Simulation summary

We ran PBEsol+U on Na<sub>2</sub>H<sub>2</sub>OS [Pm, monoclinic] and found that its theoretical minimum direct band gap is 2.870 eV.

When RuCu<sub>3</sub> [Pmmm, orthorhombic] is calculated with DFT-PBE, the electronic density of states near the Fermi level (within about 0.2 eV) is 0.715 states/eV per atom and the ⟨v<sub>F</sub>⟩ is 4.035 10⁵ m/s.

When ordered Si<sub>0.5</sub>Sn<sub>0.5</sub> [P6<sub>3</sub>mc, hexagonal] is calculated with GFN1-xTB (tight binding), the transverse sound velocity v<sub>t</sub> of the polycrystalline aggregate is 2.275 km/s and the θ<sub>D</sub> from elastic constants is 251.9 K.

We ran hybrid DFT (HSE06) on ilmenite-type manganese metastannate ((0001) biaxial strain, ε<sub>∥</sub> = +3%, ε<sub>⊥</sub> = 0) and found that its net magnetization is 0.00 μB/atom.